Calculations on the (11-20) surface of GaAlPSb [R3m] (4.1 Å film) with HSE06@PBE yield a calculated band gap of 2.3 eV. Calculations on In3GaSbN3 [Pm] with DFT (PBEsol) yield a ρ of 6.845 g/cc, a mean nearest-neighbour (NN) spacing of 2.061 Å, a unit-cell parameter a of 5.645 Å, a b-axis length of 3.320 Å, a cell length c of 7.808 Å and an angle between the a and c axes of the conventional cell of 106.6 degrees. Calculations on a (10-10) slab of lithium hexafluorostannate (Li2SnF6) [P-31m] (8.7 Å film) with PET-MAD-S 1.6 (machine-learned potential) yield a surface energy σ of 0.4 J/m². With PET-OMat-S+D3(BJ) (machine-learned potential), we obtain for a neutral In vacancy defect in Al2InSb3 [Cm] (30-atom cell, from the pure elements) a formation enthalpy of 2.2 eV. Calculations on the (11-20) surface of Co2PBr [P-6m2] (9.6 Å film) with DFT (PBEsol) yield a surface energy σ of 0.8 J/m². With DFT (PBEsol), we obtain for a (11-20)-oriented ordered Hf0.5Zr0.5C surface [R-3m] (6.6 Å film) a DOS within ~0.2 eV of EF of 0.254 states/eV per atom. With SevenNet-0 (machine-learned potential), we obtain for chalcopyrite magnesium germanium diarsenide an atomic volume of 26 Å3/atom. Calculations on a (010) slab of osmium diselenide (OsSe2) [Pnnm] (6.0 Å film) with DFT (PBEsol) (remark: doubtful: the gap is so narrow that the bands may be crossed or inverted) yield a calculated band gap of 0.1 eV. Calculations on ordered Ge0.5Si1.5C3 [Cm] with DFT (PBE) yield a ΔEf of 0.6 eV atom⁻¹. Calculations on Sr substituting for La in Mg2LaTaO6 [R-3] (1 in 4) with DFT (PBEsol) yield a unit-cell parameter a of 5.572 Å, a cell length c of 14.29 Å, an average distance from the impurity site to the 6 nearest atoms of 2.458 Å and a volume change per atom of 0.291 %. Calculations on a (010)-oriented TaZr surface [Cmmm] (7.2 Å film) with EAM (force field) yield a surface energy σ of 1.6 J/m². With HSE06 hybrid DFT, we obtain for Ag2Li2OS [Immm] a calculated band gap of 2.2 eV.